Simulation summary

Q: What does ωB97M-V//ωB97X-D3(BJ) give for the gas-phase dissociation MoCp(OH)2 → MoCp(OH) + OH (remark: not checked against measurements; a ground state's spin is unsure)?
A: The energy required to break the bond at T = 0 K is 3.77 eV.

Q: What does ωB97M-V//ωB97X-D3(BJ) give for the gas-phase dissociation SiMe3(NC4H8) → SiMe2(NC4H8) + CH3 (ligand: pyrrolidino) (remark: not checked against measurements)?
A: The energy required to break the bond at T = 0 K is 3.95 eV.